Simulation summary

According to HSE06 hybrid DFT, vanadium substituting for aluminum in wurtzite AlN (charge -1, spin 3/2, about C1 symmetry, nucleus: V with 4 N at 2.06 to 2.11 Å, part of the defect and with the most spin) (remark: not checked against measurements; the sign means little, as η is near 1) has a quadrupole coupling eQVzz/h of ⁵¹V of 5.40 MHz and a field-gradient asymmetry η of 0.95.

According to ωB97X-D3(BJ), gaseous W(CO)5(NMe3)⁻ (doublet, anion of: pentacarbonyl(trimethylamine)tungsten) has a highest Hirshfeld spin population on one carbonyl ligand of 0.20 and a Hirshfeld spin population on the trimethylamine ligand of 0.12.

According to RPBE//r2SCAN+rVV10, α-quartz SiO2(0001) with 9.7 F per nm², after replacing 0.7 O per nm² by 2 F each (1.44 nm² cell) has a shift of the vacuum level from the unmodified surface (against the potential deep in the slab) of 0.01 eV.

At the PBEsol ΔSCF on r2SCAN geometries level, technetium substituting for gallium in cubic GaP (charge 0, atom: P with 1 Tc at 2.29 Å and 3 Ga at 2.38 Å, 2.3 Å from the defect) (remark: such values missed their lab check, which had only other elements; one k-point can split like atoms by about 0.3 eV) shows a core-level P 2p binding-energy shift (relative to the perfect crystal) of 0.01 eV.

According to HSE06 ΔSCF on r2SCAN+rVV10 geometries, a C atom (in C3H7Cl2Si; bonded to 2 H and 2 C) of reacted Si(nPr)Cl3 (split into C3H7Cl2Si (on Cu and O) and Cl (on Cu)) on clean Cu2O(111) (surface coverage 0.81 nm⁻²) (remark: its lab check passed, but had no case like this; another termination may be more stable; the surface is metastable, as it has a lower form; includes a rearrangement of the slab; other products may be lower) has a core-level C 1s binding energy (from the vacuum level of the adsorbate-free surface, calibrated to one measured line) of 290.46 eV.

At the PBEsol on r2SCAN+rVV10 geometries level, an unsupported 8-cation-layer (011) slab cleaved from ferroelectric o-HfO2 (Pca21) (polarization along c, 2 OH⁻ adsorbed on the positive surface and 2 H⁺ on the negative surface per 37 Å² cell) (remark: not checked against measurements; includes the effect of the field from its faces' net charge; the bare film is only metastable; it may have no barrier to the lower form; only metastable) shows an energy change from the bare film (per pair of charges put on the faces, taking up H2O, negative if favorable) of -1.650 eV.

At the r2SCAN-D4/SMD//B3LYP-D4 level, the aqueous reaction Si(OH)2F-OH + H2PO4⁻ (Si–O bond scission) (3 additional explicit water molecules, 1 M etchant, associative pathway, not the lowest path found) (remark: this method missed its lab check) shows a Gibbs energy barrier at 25 °C (largest rise from the reactants or any minimum reached first) of 38.7 kJ/mol.

At the HSE06+D3(BJ) level, an O vacancy near the interface of amorphous Al2O3 on monolayer WSe2 (2.1 Å from interface 2 in a-Al2O3, coordinated by 3 Al) (remark: one site in one model) shows a net spin moment (charge state 0) of 0.00 μB and a shortest distance across the vacancy, Al-Al (charge state 0) of 2.86 Å.

According to r2SCAN ΔSCF, Be on Ga's site next to Si on Ga's site in beta-Ga2O3 (space group C2/m) (charge 0, on the Ga site with 4 O at 1.84 to 1.87 Å, atom: O with 1 Si at 1.64 Å, 1 Be at 1.78 Å and 1 Ga at 2.02 Å, 1.6 Å from the defect) (remark: such values missed their lab check) has a core-level O 1s binding-energy shift (relative to the same site in the perfect crystal) of 0.31 eV, a core-level O 1s binding-energy shift (relative to the mean over O's sites in the perfect crystal) of 0.43 eV, an initial-state part of the O 1s shift (relative to the same site in the perfect crystal) of -0.09 eV and a final-state (screening) part of the O 1s shift (relative to the same site in the perfect crystal) of 0.40 eV.

At the r2SCAN on r2SCAN+rVV10 geometries level, an unsupported ultrathin film of rutile-phase TiO2 (P42/mnm) consisting of 6 cation planes parallel to (110) (2×1 cell, bare, doped with 2 N for O and 1 O vacancy per 38 Å² cell, dopants in the middle layers) (remark: not checked against measurements) shows a solution energy (taking up NH3 and giving off H2O) of 2.909 eV per N and a magnitude of the change on doping in the vacuum-level step of 0.20 eV.

According to LAK on r2SCAN geometries, cubic SrTiO3 (Pm-3m) with Cl on 4.17% of the O sites (2.1×10²¹ cm⁻³) (periodic array of neutral dopants, at the undoped r2SCAN lattice, no spin-orbit coupling) (remark: the same calculation in HSE06 missed its lab check; forms that distort the whole host were lower) has an optical effective mass (undoped host with as many electrons in rigid bands) of 0.818 m_e and a unscreened plasma energy (undoped host with as many electrons in rigid bands) of 1.88 eV.

At the r2SCAN meta-GGA level, near-interfacial O_i defect in an a-HfO2/a-InGaZnO4 stack (interface 2, depth 5.5 Å into a-HfO2, CN(Hf) = 2 and CN(O) = 1 for charge +2, CN(Hf) = 3 for charge -2) (remark: one site in one model; the defect moves or rebonds away from this site; its depth differs with its charge; the same calculation in HSE06 missed its lab check) shows an effective correlation energy U (charge +1) of -0.17 eV and an effective correlation energy U (charge 0) of 1.09 eV.

According to optB88-vdW//rev-vdW-DF2, the reaction Hf(CH2)(CH3)Cp2* → Hf(CH3)Cp2* + CH2* on Si-terminated HfSi(210) (axes b < c < a) (remark: the same calculation in rev-vdW-DF2 missed its lab check) has an activation barrier from the adsorbed reactant of 0.91 eV.

According to HSE06 at r2SCAN's lattice, carbon substituting for oxygen neighboring niobium substituting for zirconium in monoclinic ZrO2 (C1-symmetric defect at the 3-fold O site, q = +3) has a mean distance from C to 2 O neighbours (for the defect's C) of 1.466 Å.

According to r2SCAN+rVV10//rev-vdW-DF2, Al(CH3)2Cp adsorbed on Al/Cu-terminated θ-CuAl2(101) (remark: the same calculation in rev-vdW-DF2 missed its lab check on binding energies) has a harmonic free energy of adsorption at 10 Pa (200 °C) of -0.09 eV, a harmonic free energy of adsorption at 10 Pa (300 °C) of 0.18 eV and a harmonic free energy of adsorption at 10 Pa (400 °C) of 0.46 eV.

At the HSE06+D3(BJ) level, a W vacancy near the interface of amorphous HfO2 on monolayer WS2 (3.1 Å into the monolayer WS2 from interface 2, at a site bonded to 6 S) (remark: one site in one model; the carrier is trapped on other atoms nearby; not converged with the cell's size; this method missed its lab check) shows a transition level above valence band of amorphous HfO2 (+1/-1) of 2.05 eV and a transition level below conduction band of amorphous HfO2 (+1/-1) of 3.50 eV.

According to transition-state theory with Eckart tunneling on ωB97M-V//ωB97X-D3(BJ), the gas-phase ligand exchange GaH2F + SiH4 → GaH3 + SiH3F (remark: not checked against measurements) has a log10 of the rate constant in cm³ molecule⁻¹ s⁻¹ (100 °C, high-pressure limit) of -16.4, a log10 of the rate constant in cm³ molecule⁻¹ s⁻¹ (200 °C, high-pressure limit) of -15.6, a log10 of the rate constant in cm³ molecule⁻¹ s⁻¹ (300 °C, high-pressure limit) of -15.0 and a log10 of the rate constant in cm³ molecule⁻¹ s⁻¹ (400 °C, high-pressure limit) of -14.6.

According to DFT (PBEsol), Mn substituting for Ti at the (113) twin boundary in C54 TiSi2 (1.4 solute atoms per nm², with a the shortest axis and c the longest) (remark: not checked against measurements) has a segregation energy from the same sort of site in bulk TiSi2 (negative if bound) (most stable site) of -1.02 eV.

According to ωB97M-V/SMD//B3LYP-D4, aqueous-phase scission of the indium–oxygen bond in InCl2(H2O)-OIn(OH)2(H2O) (a molecular model for In2O3) by the OH⁻ ion (3 additional explicit water molecules, 1 M etchant, hydrolysis) (remark: this method missed its lab check; includes the metal's uptake of water; the metal may hold too few waters; forms with a further bridge, which can be much lower, were left out) has an electronic energy of the reactant complex relative to the separated reactants of -173.3 kJ/mol, an electronic energy of the transition state relative to the separated reactants (In-O breaks) of -138.4 kJ/mol and an electronic energy of the product complex relative to the separated reactants of -131.1 kJ/mol.

At the ωB97M-V//ωB97X-D3(BJ) level, the gas-phase protolysis MnCp2 + HCl → MnCpCl + CpH shows a Eckart tunneling factor at the highest transition state (100 °C) of 1, a Eckart tunneling factor at the highest transition state (200 °C) of 1, a Eckart tunneling factor at the highest transition state (300 °C) of 1 and a Eckart tunneling factor at the highest transition state (400 °C) of 1.

According to HSE06 on r2SCAN geometries, an In atom (neighbours O at 2.16, 2.17, 2.22, 2.22, 2.26 and 2.28 Å; nearest metal Ga at 3.10 Å; 5.88 Å from the defect) at an O vacancy holding one H (charge 0; as H on metal; the missing O was bonded to 4 In; nearest metals In at 2.0 Å, In at 2.3 Å, In at 2.4 Å, Ga at 3.4 Å and Ga at 3.6 Å) in amorphous indium gallium oxide with an atomic In:Ga ratio of 1:2 (remark: not checked against measurements; a learned potential made the glass; it may ionize in a larger cell; this method's Ga and In couplings were 30 to 70% too small in two measured radicals; the isotropic part lacks core polarization; this form is never the stable one in HSE06) has an isotropic ¹¹⁵In hyperfine coupling of 228 MHz, a principal ¹¹⁵In hyperfine value (smallest in size) of 227 MHz, a principal ¹¹⁵In hyperfine value (middle in size) of 227 MHz and a principal ¹¹⁵In hyperfine value (largest in size) of 229 MHz.

At the r2SCAN+rVV10 level, the ZrN(100) surface carrying 7.2 adsorbed hydrogen atoms per nm², with no adsorbates beforehand (lateral cell area of 0.84 nm²) (remark: a rebuilt layer, which a real surface needn't reach; from a provisional projection) shows a mean H-Zr ICOHP (added H bonded to 2 Zr) of -2.07 eV and a mean H-Zr bond order ICOBI (added H bonded to 2 Zr) of 0.39.

At the r2SCAN meta-GGA level, one impact of a neutral 12 eV H atom on clean Si(100) surface with the p(2×2) buckled-dimer reconstruction (normal incidence, impact parameter 1.79 Å to a topmost Si and 0.84 Å to a second Si 1.4 Å below the top, T = 0 K, at maximum force on the projectile) (remark: not checked against measurements; one trajectory, not a mean) shows a potential energy (relative to the slab at rest and the projectile far away) of 2.40 eV.

At the B3LYP-D4/C-PCM level, the second intermediate in the aqueous cleavage of the Si-O bond of SiF3-OAl(OH)2(H2O) (a cluster model of a silicate of Al) by OH⁻ (3 further explicit waters, etchant at 1 mol/L, associative path; at this point: adduct) shows a Si-O distance (bond to the leaving group) of 1.619 Å.